According to r²SCAN, HfSi5C6 (R3, #146) has a hole mass (harmonic mean over directions) of 1.064 m_e.
At the r2SCAN+D3(BJ)-ATM level, Rb2Ga2Br5Cl (P1) shows a hole mass (harmonic mean over directions) of 2.005 m_e.